DFT results

TiCu3 (space group P63/mmc), (10-10) surface, 9.2 Å film / HISS (remark: doubtful: it includes the strain energy of another functional's geometry) / E_surf 1.60 J/m2
Cs2Na4CuAgO4 (space group Cmmm) / MS1 / onset energy of strong light absorption (abs. coeff. 10/μm) 3.459 eV / R(589 nm) 12.81 % / refractive index n (λ = 589 nm) 2.115 / optical constant k at λ = 589 nm 0.000 / refractive index n (λ = 193 nm) 1.260 / optical constant k at λ = 193 nm 1.301
HfCuZn (11-20) surface (space group P-6m2), 6.4 Å film / r²SCAN+SOC / E_surf 1.96 J/m2
Ba2Sr8Mg (110) surface (space group C2/m), 6.1 Å film / DFT (PBEsol) / density of states within about 0.2 eV of the Fermi energy 1.435 states/eV per atom
Ga2Si2O7 (010) surface (space group P2_1/c), 4.7 Å film / r²SCAN+D3(BJ) / E_surf 1.19 J/m2
HfZrPtSe6 (space group Cm), Cr_{Pt}, 25% Cr / r²SCAN+rVV10 / unit cell dimension a 14.11 Å / cell length b 3.731 Å / length of lattice vector c 8.621 Å / average distance from the dopant site to its 6 nearest neighbors 2.556 Å / volumetric strain based on volume per atom -0.310 %
Ti2IrCo2PtAl2 (space group P-4m2), Fe_{Co} (site 2 of 2), 25% Fe / revTPSS / density of states within about 0.4 eV of the Fermi energy 0.408 states/eV per atom / spin polarization near E_F 62.86 % / net spin magnetic moment per cell 5.015 Bohr magnetons / maximum site-projected spin moment 1.246 Bohr magnetons
CaMg3Zn (010) surface (space group P2_1/m), 8.5 Å film / OFR2 / vacuum work function 3.34 eV
RbCd4P2As (space group R-3m) / SG4 / K_0 43 GPa
LuPdAl (space group P31m), Ni_{Pd} (6-fold site), 1 in 9 / hybrid DFT (HSE06) / density of states within about 0.4 eV of the Fermi energy 0.518 states/eV per atom
CaAuCuGe2 (space group I-4m2), Va_{Cu}⁰, 25-atom cell, from the pure elements / hybrid DFT (HSE06) (remark: doubtful: it includes the strain energy of another functional's geometry) / formation enthalpy 0.86 eV
NbWV2O8 (space group Cm) / hybrid DFT (HSE06) / density of states within about 0.4 eV of the Fermi energy 0.108 states/eV per atom / spin polarization near E_F 80.18 % / maximum site-projected spin moment 1.814 Bohr magnetons
V7PbAl4C4 (space group Cm), far pair / rev-vdW-DF2 (remark: doubtful: it includes the strain energy of another functional's geometry) / pair binding energy (negative = bound) -1.079 eV
In3N2As (space group P3m1), S_{N} (site 1 of 2), 1 in 8 / AM05 / density of states within about 0.4 eV of the Fermi energy 0.159 states/eV per atom
MgPo (magnesium polonide) (space group F-43m) / PET-MAD-S 1.6 (machine-learned potential) / K_0 31 GPa
TiTa5Ge3 (space group R3) / hybrid DFT (HSE06) / average volume per atom 17.9 Å3/atom
Sr3HfNb2O9 (space group P4/mmm), Va_{Sr}⁰ (site 1 of 2), 30-atom cell, from the pure elements / DFT (PBEsol) / formation enthalpy 2.46 eV
CaCu2As2 (space group Cmme), Co_{Cu} (5-fold site), 1 in 12 / DFT-LDA (remark: doubtful: it includes the strain energy of another functional's geometry) / ΔE_sub -0.32 eV
ZrSnS3Se (space group P1) / r²SCAN+rVV10 / density of states within about 0.4 eV of the Fermi energy 0.118 states/eV per atom
HgZn2SSe2 (010) surface (space group Cm), 8.0 Å film / r²SCAN+D4+SOC / theoretical direct band gap 1.766 eV
HfPt4S4Se6 (space group C2/m), 2D sheet, 2 layers / rVV10 / conduction band minimum below the vacuum level 5.02 eV
Al (space group Fm-3m), Ta substituting for Al, 6.25% Ta / DFT (r2SCAN) / unit cell dimension a 3.997 Å / average distance from the dopant site to its 12 nearest neighbors 2.826 Å / volumetric strain based on volume per atom 0.205 %
IrNiSi (space group F-43m) / r²SCAN+rVV10 / average volume per atom 13.3 Å3/atom
Mg2Ni3As (space group R-3m), Cu_{Ni}, 1 in 12 / AM05 / density of states within about 0.4 eV of the Fermi energy 0.502 states/eV per atom
MgPb3S4 (space group R-3m) / DFT (PBEsol) / lowest optical phonon frequency at Γ (imaginary shown as negative) 41.06 cm-1
hcp copper (space group P6_3/mmc) / BEEF-vdW / density of states within about 0.4 eV of the Fermi energy 0.321 states/eV per atom
ScZrInGa (space group P4mm), (110) surface, 6.5 Å film / DFT (PBEsol) / vacuum work function 3.76 eV
YAu8Al4 (space group P-1), Au_{Al}⁰, 26-atom cell / DFT (r2SCAN) / density of states within about 0.4 eV of the Fermi energy 0.335 states/eV per atom
NiAs-type titanium(II) selenide / AM05 / density of states within about 0.4 eV of the Fermi energy 0.702 states/eV per atom
Nb2Au (space group P4/nmm), (100) surface, 8.4 Å film / DFT-LDA / density of states within about 0.2 eV of the Fermi energy 0.788 states/eV per atom
WPd2 (space group I4/mmm), Mo_{W}, 20% Mo / LAK / density of states within about 0.4 eV of the Fermi energy 0.677 states/eV per atom
Mg2MnNi3 (10-10) surface (space group P6_3/mmc), 8.4 Å film / hybrid DFT (HSE06) / theoretical energy gap 0.00 eV